We ran r2SCAN on Be₂CuBS₄ (space group Pmn2₁, #31) and found that its net magnetic moment μ is 0.00 μ_B/atom.
We ran GW (G0W0 from r2SCAN) on CaLa3ON3 (space group Pmm2) and found that its computed band-gap energy is 1.35 eV.
We ran PBEsol on Rh2H (space group P-4m2) and found that its mean atomic volume is 10.2 Å³/atom.
When Lu2SnSe4 (space group Fd-3m) is calculated with HSE06, the computed band-gap energy is 1.74 eV.
When Sn₂GaTlSe₆ (space group P1, #1) is calculated with r2SCAN with spin-orbit coupling, the ΔE_valley (VBM, r2SCAN) is 0.000 meV.
We ran PBEsol on Ti₂ScN₃ (space group P3̄m1, #164) and found that its intrinsic resistivity at 300 K is 21.4 μΩ cm.
As measured, CdS (F-43m) has an electron mobility of 20 cm²/(V s) (sphalerite). We ran AMSET (r2SCAN's bands fitted to HSE06's, with spin-orbit coupling) on hawleyite (CdS) and found that its n-type carrier mobility at 300 K computed with AMSET is 263 cm²/Vs, its n-type PF_max at 300 K calculated with AMSET is 4.8 μW/(cm K²), its Seebeck coefficient calculated with AMSET at 300 K and an electron concentration of 10¹⁹ cm⁻³ is -110 μV/K, its σ (AMSET, n_e = 10¹⁹ cm⁻³, T = 300 K) is 403 S/cm, its maximum figure of merit zT under electron doping at 300 K using an assumed lattice thermal conductivity is 0.12 and its electron drift mobility along the second-best axis at T = 300 K from AMSET is 263 cm²/Vs.
When ZnCu₃Li₂ (space group P3̄m1, #164) is calculated with r2SCAN, the ΔE_f is -0.03 eV/atom.
When GaTa₃B₄ (space group P6̄m2, #187) is calculated with linear response in PBEsol, the λ is 0.40.
When GaScO₃ (space group R3c, #161) is calculated with r2SCAN, the net magnetic moment μ is 0.00 μ_B/atom.
We ran PBEsol on BeLi₂H₄ (space group Pna2₁, #33) and found that its e_33,max is 0.77 C/m², its maximum longitudinal piezoelectric strain coefficient is 31.6 pC/N, its piezoelectric voltage coefficient g_33 along the direction of its maximum is 305.5 mV m/N, its maximum shear-mode piezoelectric charge coefficient is 37.1 pC/N, its d_h is 10.8 pC/N and its maximum electromechanical coupling coefficient k_t² is 19.7 %.
We ran HSE06 on Sn₆HfBa₇O₂₁ (space group R3̄, #148) and found that its mean atomic volume is 14.1 Å³/atom.
When YRuGe (space group P4/nmm) is calculated with r2SCAN, the ΔE_f is -0.76 eV/atom.
We ran r2SCAN on Al₂SrAs₂ (space group R3̄m, #166) (temperature: 300, grain: 50) and found that its r2SCAN-BTE phonon thermal conductivity at 300 K, maximised over all directions is 12.08 W/m-K, its isotopically pure average lattice thermal conductivity at 300 K (r2SCAN, BTE) is 11.34 W/m-K, its four-phonon scattering fraction for heat-carrying modes at 300 K from the Boltzmann transport equation with r2SCAN is 8 %, its mean free path above which phonons carry half of the heat at 300 K (Boltzmann transport, r²SCAN) is 38.2 nm, its aa component of the lattice thermal conductivity tensor at 300 K (BTE with r2SCAN force constants) is 12.08 W/m-K and its κ_L along b at 300 K (r2SCAN, phonon BTE) is 12.08 W/m-K.
We ran HSE06 on half-Heusler ZnLiP and found that its computed lowest direct bandgap is 2.67 eV.
When SnPdMg (space group P6₃mc, #186) is calculated with PBEsol, the mean atomic volume is 19.2 Å³/atom.
When Cs2SnBi2 (space group Ibam) is calculated with r2SCAN+rVV10, the mean atomic volume is 48.8 Å³/atom.
When Ti₂B (space group Cmcm, #63) is calculated with r2SCAN, the mass density is 4.54 g/cc, the decomposition energy (negative if stable) is 63 meV per atom, the cohesive energy (E_coh) is 5.72 eV/atom and the Fermi-level density of states is 0.83 per eV per atom.
When ZnPtC₄N₄ (space group Pccm, #49) is calculated with r2SCAN (remark: without LO-TO splitting), the highest optical phonon frequency at Γ is 2291 cm⁻¹.
We ran r2SCAN+D4 on Ga₄GeSiS₄ (space group R3m, #160) and found that its ΔE_f is -0.59 eV/atom.
We ran time-dependent LDA on LiGdCl4 (space group I41/a) and found that its main peak position of the TDDFT energy-loss function is 20.6 eV.
When NbS2ICl (space group Cm) is calculated with HSE06, the computed band-gap energy is 1.05 eV.
We ran r2SCAN on ZrGeSb (space group Pnma, #62) and found that its ΔE_f is -0.61 eV/atom.
When Hg₃Ba₂ (space group P4/mbm, #127) is calculated with a learned potential, on a structure that the potential relaxed and DFT didn't, the volume of the MLFF-optimized structure without DFT optimization is 33.42 Å³/atom, the formation energy from a machine-learning potential on its own relaxed structure without DFT relaxation is -0.520 eV/atom and the ML-potential decomposition energy (negative if stable, structure relaxed by the potential and not by DFT) is 94 meV per atom.